Formula & Case & Theory & Remark & Arrhenius desorption activation energy of the intact molecule at 250 °C [eV] & log10 of the molecular desorption rate constant in s⁻¹ at 150 °C & log10 of the molecular desorption rate constant in s⁻¹ at 250 °C & log10 of the molecular desorption rate constant in s⁻¹ at 350 °C \\
\hline
amorphous HfO2 surface with an OH density of 6.7 nm⁻² & (cyclopentadienyl)trimethoxohafnium adsorbed on a full inhibitor layer of (dimethylamino)trimethylsilane (bound by SiMe3(NMe2) + H* → SiC3H9* + C2H7N; 2.5 per nm²), less one molecule per cell,, 1.19 nm² surface unit cell & transition-state theory on optB88-vdW//r2SCAN+rVV10 & not checked against measurements; one patch of a glass that a learned potential made; with estimated vibrations & 1.60 & 4.1 & 7.8 & 10.2 \\